tetragonal Ga2H4LiSc3 [P4/mmm]; DFT-r2SCAN; shear modulus 59 GPa; Young's modulus 143 GPa
tetragonal AlMnPt2 [I4/mmm]; DFT-r2SCAN; shear modulus 79 GPa; Young's modulus 208 GPa